Computed values

Crystal & Space group & Case & Theory & Volume [Å³ per atom] \\
\hline
MoTiCSi & R3m & at 6 GPa & GGA-PBEsol & 12.4 \\
HgCdSe₂ & No. 115 & - & GGA-PBEsol & 28.6 \\